Simulation summary

Task: estimate the PBEsol result for Ir2ZnGe (P4/mmm).
Answer: density of states within about 0.2 eV of the Fermi energy 0.385 states/eV per atom, G$_{Hill}$ 53.95 GPa, Hill-averaged Young's modulus 150.6 GPa, C$_{11}$ 300.1 GPa, C$_{12}$ 217.8 GPa and C$_{13}$ 211.7 GPa